DFT results

r²SCAN+rVV10 run on amorphous HfO2 with 6.7 OH groups/nm², surface O atom (bonded to 2 Hf, and to Si of the adsorbate; 1.3 Å below the adsorbate-free surface's top heavy atom) beside intact adsorbed SiMeCl3, surface coverage 0.84 nm⁻² (remark: one small patch, and a learned potential made the glass; at best metastable, as a reacted form is lower; a bond of the surface opens) finished: smallest bond length d(O–Hf) = 2.14 Å, maximum bond distance r_max(O–Hf) = 2.23 Å, oxygen–silicon bond distance to the adsorbate = 1.64 Å